Calculated properties

r2SCAN predicts that a neutral Mo vacancy (V_Mo) in TaMoS4 [P-6m2, no. 187] (24-atom cell, from the pure elements) (remark: doubtful: it includes the strain energy of another functional's geometry) has an energy of formation of 6.99 eV.
PET-OMat-S (machine-learned potential) predicts that TiVSi4 [P2/c, no. 13] has a cell volume per atom of 13.5 Å³/atom.
PBEsol gives BaCuGaP2 [I-4m2] an a-axis lattice constant of 3.904 Å and a c-axis lattice parameter of 13.06 Å.
PBEsol predicts that the (010) surface of InSn [C2/m] (8.2 Å film) has a theoretical band gap of 0.00 eV. Measurements on bulk InSn (phase not stated) find a band gap of 0 eV (a metal, no gap).
RPBE predicts that a neutral H interstitial defect (H_i) in ScAlCO [P63mc, no. 186] (32-atom cell, from the pure elements) (remark: doubtful: it includes the strain energy of another functional's geometry) has an energy of formation of 1.24 eV.
PET-OMat-S (machine-learned potential) gives a neutral Al vacancy (V_Al) (site 4 of 4) in RhCu3Al8 [C2, no. 5] (36-atom cell, from the pure elements) an energy of formation of 1.39 eV.
r2SCAN gives the (100) surface plane of BCT-zinc monoxide (5.5 Å film) an ionization potential (IP) of 5.43 eV. Experimentally, ZnO (P63mc) has an ionisation energy of 7.7 eV (hole-blocking layer, quoted as HOMO level).
PBEsol predicts that the (110) surface plane of Fe2Co2PtNi [P4/mmm, no. 123] (6.1 Å film) has a net magnetization of 1.79 μ_B/atom.
PBE gives the (001) surface plane of ordered Mg0.5Zn0.5 [C2/m, no. 12] (13.8 Å film) a surface energy γ of 0.73 J/m^2.
PBEsol predicts that Cr at the vanadium position (Cr_V) in trirutile Ta2VO6 (1 in 4) (remark: not the ground state; doubtful: the moment doesn't fit the electron count, so bands are partly filled on this k-mesh) has a total magnetic moment per cell of 11.66 Bohr magnetons and a maximum spin magnetic moment on a single atom of 2.810 Bohr magnetons.
PBEsol gives a neutral Ta vacancy in HfTa2Ge6 [C222] (36-atom cell, from the pure elements) an energy of formation of 2.84 eV.
r2SCAN predicts that the (110) surface plane of EuSrO2 [P4/mmm, no. 123] (5.1 Å film) has a net magnetization of 1.75 μ_B/atom.
PET-MAD-S 1.6 (machine-learned potential) gives CdZn4S4Se [R3m, no. 160] a single-crystal elastic constant C44 of 23.17 GPa, a Voigt-Reuss-Hill Poisson ratio ν_VRH of 0.320, a polycrystalline P-wave velocity of 4.800 km s⁻¹, a transverse wave speed cT in a polycrystalline solid of 2.469 km s⁻¹ and an elastic-constant Debye temperature TD of 296.9 K.
r2SCAN gives the (010) surface plane of WGeSi [Cmcm, no. 63] (12.1 Å film) a N(E) within ~0.2 eV of EF of 0.432 states/eV per atom.
PBEsol gives the (110) surface plane of L10 NiFe [P4/mmm, no. 123] (7.0 Å film) a theoretical band gap of 0.00 eV.
PBE predicts that the (100) surface plane of TaTiSi2 [Cmmm, no. 65] (3.6 Å film) has a surface energy γ of 2.02 J/m^2.